First-principles data

Crystal	Space group	Method	Result
Y3PtAg2In3	P-62m	DFT (r2SCAN)	nearest neighbours (Pt–In) 2.80 Å; nearest neighbours (Ag–In) 2.91 Å; nearest neighbours (Y–Pt) 3.06 Å
NaPtF5	C2/c	r2SCAN shifted to the HSE06 gap	calculated onset above band gap 0.75 eV; onset of direct absorption at 10 per μm 3.62 eV; direct absorption at 589 nm 0.00 per μm; efficiency of an ideal solar cell 0.5 μm thick by direct absorption 4.1 %
Na2CuPdF8	Cmmm	r2SCAN shifted to the HSE06 gap	refractive index at 589 nm (along a) 1.61; refractive index at 589 nm (along b) 1.54; refractive index at 589 nm (along c) 1.75
Ga5AlSn	P4/mmm	DFT (r2SCAN)	states at the Fermi level 0.38 per eV per atom
NaIn2UI6	R3	r2SCAN+U	formation energy -1.0 eV per atom
BiCuIn4Se8	R3m	r2SCAN+rVV10	interband ε2 (3 eV) 8.8; interband ε2 (5 eV) 9.4
Ca5Pt2In	I4/mcm	DFT (r2SCAN)	unscreened plasma energy of free electrons 2.07 eV; least unscreened plasma energy over polarisations 2.01 eV; lowest plasmon 10.20 eV; plasmonic quality −ε1/ε2 at 633 nm 0.43; sunlight absorbed by an opaque piece 42 %; daylight through a 10 nm film 35 %
La4Al5Br2	Cmmm	DFT (r2SCAN)	mean interband ε2 from 800 to 2500 nm 23